Computed values

DFT (LDA) predicts that the (0 1 0) Fe₃B surface (space group #62) (9.8 Å film) has a density of states N(E) averaged over approximately E_F ± 0.2 eV of 0.999 states/eV per atom, a spin polarization near E_F of -8.10 % and a highest spin moment of any atom of 2.428 Bohr magnetons. DFT (r2SCAN) gives the (1 0 0) Ti₅Te surface (space group #65) (8.1 Å film) a density of states N(E) averaged over approximately E_F ± 0.2 eV of 1.389 states/eV per atom. hybrid DFT (HSE06) predicts that a (001)-oriented film of Rh₄Pd (about 14 Å thick ({110} on the underlying cubic axes), with Co for the outermost Rh) has a density of states N(E) averaged over approximately E_F ± 0.2 eV of 0.488 states/eV per atom, a spin polarization near E_F of -44.36 % and a highest spin moment of any atom of 2.428 Bohr magnetons. DFT (r2SCAN) gives the (10-10) Sc₄PtCu₂Ga surface (space group #166) (6.6 Å film) a density of states N(E) averaged over approximately E_F ± 0.2 eV of 0.648 states/eV per atom. AM05 predicts that the (010) surface of AuAg4Sn (space group Amm2) (9.2 Å film) has a density of states N(E) averaged over approximately E_F ± 0.2 eV of 0.314 states/eV per atom. DFT-PBEsol gives RhIn2 (space group P-62m) a density of states N(E) averaged over approximately E_F ± 0.2 eV of 0.317 states/eV per atom, a G_VRH of 35.69 GPa, a VRH Young's modulus of 97.01 GPa, a C11 of 174.6 GPa, a C12 of 109.6 GPa and a C13 of 99.48 GPa. DFT (r2SCAN) gives the (1 0 0) Zr₂TiSi₂ surface (space group #127) (6.8 Å film) a density of states N(E) averaged over approximately E_F ± 0.2 eV of 1.184 states/eV per atom. BLYP gives the (110) surface of TaAu2Cu (space group P4/mmm) (8.2 Å film) a density of states N(E) averaged over approximately E_F ± 0.2 eV of 0.693 states/eV per atom. DFT-PBEsol gives the (1 0 0) ScZr₂Ni₂ surface (space group #127) (14.5 Å film) a density of states N(E) averaged over approximately E_F ± 0.2 eV of 0.955 states/eV per atom. DFT-PBEsol predicts that the (10-11) TiNi₆Ge₆ surface (space group #191) (7.5 Å film) has a density of states N(E) averaged over approximately E_F ± 0.2 eV of 0.828 states/eV per atom and a highest spin moment of any atom of 0.000 Bohr magnetons. HISS gives the (0001) Ni₃AuBi₈ surface (space group #148) (3.7 Å film) (remark: doubtful) a density of states N(E) averaged over approximately E_F ± 0.2 eV of 0.367 states/eV per atom. HISS+SOC predicts that a (001)-oriented film of LaAuIn (about 12 Å thick (on the ordered crystal's own axes)) has a density of states N(E) averaged over approximately E_F ± 0.2 eV of 0.537 states/eV per atom. hybrid DFT (HSE06) predicts that the (11-20) MnFe₂Ni surface (space group #187) (4.9 Å film) has a density of states N(E) averaged over approximately E_F ± 0.2 eV of 0.245 states/eV per atom, a spin polarization near E_F of 5.87 % and a highest spin moment of any atom of 4.163 Bohr magnetons. hybrid DFT (HSE06) gives the (001) surface of ReAl12 (space group Im-3) (7.5 Å film) (remark: doubtful) a density of states N(E) averaged over approximately E_F ± 0.2 eV of 0.254 states/eV per atom. DFT-PBEsol predicts that a (001)-oriented film of Ti₂MoGe₂Si₄ (about 13 Å thick (on the ordered crystal's own axes), with Pt for the outermost Si) has a density of states N(E) averaged over approximately E_F ± 0.2 eV of 0.678 states/eV per atom. DFT (r2SCAN) gives the (0 1 0) Fe₂CoNi₃ surface (space group #65) (15.7 Å film) a density of states N(E) averaged over approximately E_F ± 0.2 eV of 0.653 states/eV per atom, a spin polarization near E_F of -57.52 % and a highest spin moment of any atom of 3.263 Bohr magnetons.